Compound	Functional	Remark	Result
film of hexagonal C(0001) on cubic RbCl(100)	r2SCAN+rVV10 with HSE06 band edges	this method failed a lab check: a barrier's change between two metals on one substrate	Ec − EF at the interface 3.72 eV; EF − Ev at the interface 2.57 eV
Fm-3m Al(111) on Fddd Sc2S3(001)	r2SCAN+rVV10 with HSE06 band edges	this method failed a lab check: a barrier's change between two metals on one substrate	Ec − EF at the interface 0.249 eV; EF − Ev at the interface 1.68 eV
Tb0.9Hf0.1O1.55 on a GaN substrate	r2SCAN with hybrid band edges	a learned potential made the glass; this method failed a lab check: barrier for electrons; 4f levels left out	conduction-band offset (Tb0.9Hf0.1O1.55 minus GaN) 1.20 eV
Pt(111)/fluorite-structured BaF2(110) interface	r2SCAN+rVV10 with HSE06 band edges	-	Ec − EF at the interface 5.13 eV
Ni(111) on Sr-ended SrHfO3(010) (orthorhombic perovskite structure)	r2SCAN+rVV10 with HSE06 band edges	-	Ec − EF at the interface 2.61 eV
Pm-3m VTc(111) on R3m MoS2(0001)	r2SCAN+rVV10 with HSE06 band edges	this method failed a lab check: a barrier's change between two metals on one substrate	Ec − EF at the interface 0.623 eV; EF − Ev at the interface 0.787 eV
film of β-Mo2N(001) on cubic ZnGa2O4(100)	r2SCAN+rVV10 with HSE06 band edges	this method failed a lab check: a barrier's change between two metals on one substrate	Ec − EF at the interface 0.911 eV; EF − Ev at the interface 3.51 eV
Au(111)/SrO-terminated cubic perovskite-structured SrTiO3(001) interface	r2SCAN+rVV10 with HSE06 band edges	-	Ec − EF at the interface 2.03 eV
Fm-3m Ag(110) on I-42m Ag2BaGeS4(110), fit 2	r2SCAN+rVV10 with HSE06 band edges	this method failed a lab check: a barrier's change between two metals on one substrate	Ec − EF at the interface 1.11 eV; EF − Ev at the interface 0.518 eV
film of cubic TiN(100) on tetragonal FeF2(110)	r2SCAN+rVV10 with HSE06 band edges	this method failed a lab check: a barrier's change between two metals on one substrate	Ec − EF at the interface 2.16 eV; EF − Ev at the interface 1.55 eV
film of cubic NiAl(110) on cubic Rb2Se(110)	r2SCAN+rVV10 with HSE06 band edges	this method failed a lab check: a barrier's change between two metals on one substrate	Ec − EF at the interface 0.933 eV; EF − Ev at the interface 1.70 eV
monolayer HfSe2 supported on NiSi2(111)	r2SCAN+rVV10 with HSE06 band edges	this method failed a lab check: a barrier's change between two contacts, against spectra	Ec − EF at the interface 0.285 eV; EF − Ev at the interface 0.852 eV
NbB2 on ZnS(001)	r2SCAN with HSE06 band edges	this method failed a lab check: a barrier's change between two contacts on one III–V crystal; this method failed a lab check: a barrier's change between two nitrides or other such compounds on Si or Ge	Ec − EF at the interface 1.15 eV; EF − Ev at the interface 2.21 eV
film of α-Al(100) on wurtzite-derived Mg2PN3(100)	r2SCAN+rVV10 with HSE06 band edges	this method failed a lab check: a barrier's change between two metals on one substrate	Ec − EF at the interface 2.59 eV; EF − Ev at the interface 2.56 eV
P63/mmc Mo2GaC(0001) on Fm-3m K2S(111)	r2SCAN+rVV10 with HSE06 band edges	this method failed a lab check: a barrier's change between two metals on one substrate	Ec − EF at the interface 0.247 eV; EF − Ev at the interface 3.11 eV
film of orthorhombic PtSi(011) on tetragonal SnO2(101)	r2SCAN+rVV10 with HSE06 band edges	this method failed a lab check: a barrier's change between two metals on one substrate	Ec − EF at the interface -0.281 eV; EF − Ev at the interface 3.13 eV